DFT results

Task: estimate the DFT (r2SCAN) result for a Ta-on-vanadium substitution in ZrV₂B₂ (I4/mmm, No. 139) (1 in every 10 substituted).
Answer: substitutional energy 0.69 eV

Q: What does DFT (LDA) give for Ru substituting for Ga in beta-GaSe (P63/mmc) (1 in 16) (remark: doubtful: the moment doesn't fit the electron count, so bands are partly filled on this k-mesh)?
A: The total magnetization of the cell is 0.778 μB and the maximum spin magnetic moment on a single atom is 0.411 μB.

Task: estimate the r2SCAN+D3(BJ) result for a two-dimensional crystal of ZrSnSe₄ (P2/m, No. 10) (2-layer stack) (remark: doubtful).
Answer: work function Φ 6.17 eV

Task: estimate the rVV10 result for La₂NiAgZn (P2₁/m, No. 11) (remark: doubtful: it includes the strain energy of another functional's geometry).
Answer: formation energy -0.34 eV/atom

Task: estimate the hybrid DFT (HSE06) result for a neutral S monovacancy (3-fold site) in PbCd₅S₂Se₄ (Cm, No. 8) (calculated in a cell of 36 atoms).
Answer: average outward movement of the atoms coordinating the defect site -0.443 Å and max. displacement of host atoms 0.866 Å

Task: estimate the r2SCAN+D3(BJ) result for a Lu-on-Hf substitution in hafnium trisulphide (P2₁/m, No. 11) (1 in every 8 substituted).
Answer: cell parameter a 5.121 Å, cell length b 3.601 Å, lattice parameter c 9.030 Å, mean distance between the dopant and its 8 nearest neighbours 2.722 Å and volume change per atom 1.369 %

Task: estimate the SevenNet-l3i5 (machine-learned potential) result for a neutral S monovacancy in Cs₂Ni₃S₄ (Fmmm, No. 69) (vs. pure elements, 36 atoms/cell).
Answer: formation energy E_f 1.70 eV

Q: What does DFT-PBEsol give for a (112̄0) slab of Pb₂CGe (R3m, No. 160) (t_film = 4.0 Å)?
A: The E_vac − E_CBM is 4.00 eV.

Q: What does DFT (r2SCAN) give for a (100) film of Pt2AgZn2 (about 7 Å thick (on the ordered crystal's own axes), with Rh for the outermost Pt)?
A: The calculated energy band gap is 0.00 eV.

Q: What does hybrid DFT (HSE06) give for a Se-on-Sb substitution (site 2 of 5) in BeSb₂ (C2/c, No. 15) (1 in every 32 substituted) (remark: doubtful: the cell isn't fully relaxed)?
A: The substitutional energy is 0.11 eV.

Task: estimate the DFT (r2SCAN) result for a (101̄1) slab of SrMn₂F₆ (P3̄1m, No. 162) (t_film = 10.5 Å) (remark: doubtful: the result may have an error that comes from the set-up or the analysis).
Answer: maximum spin magnetic moment on a single atom 4.414 μB

Q: What does hybrid DFT (HSE06) give for a (001) slab of RbSb₂Se₄ (P1̄, No. 2) (t_film = 9.3 Å)?
A: The calculated smallest direct gap is 2.438 eV.

Task: estimate the N12 result for a (100) slab of ScInZnSe₃ (P2₁/m, No. 11) (t_film = 14.6 Å).
Answer: E_vac − E_VBM 4.69 eV

Q: What does DFT-PBEsol give for a Pb-on-Mn substitution in Sr₂Mn₂O₅ (Pbam, No. 55) (1 in every 8 substituted) (remark: not the ground state)?
A: The substitutional energy is 2.58 eV.

Task: estimate the DFT-PBEsol result for Mn₂Si₃Ge (Amm2, No. 38).
Answer: average volume per atom 12.0 Å³/atom

Q: What does DFT (r2SCAN) give for a Mo-on-Cr substitution (site 2 of 2) in Cr₄AuGeC₂ (P6̄m2, No. 187) (1 in every 16 substituted) (remark: doubtful: the cells may be in different spin or electronic states, so their differences needn't come from the stated change)?
A: The electronic density of states near the Fermi level (within about 0.4 eV) is 0.579 states/eV per atom and the total magnetization of the cell is 10.23 μB.